Simulation summary

Calculations on In3AlN2SbP (space group Cm) with PET-OMAD-S (machine-learned potential) (remark: doubtful: the cell and its end members may not have kept one structure) yield an energy of mixing from In3AlN2P2 and In3AlN2Sb2 in the Cm structure of 25.30 meV/atom.